Computed values

Task: estimate the PBEsol result for Ti2InC in P6_3/mmc, no. 194.
Answer: average volume per atom 15 A^3/atom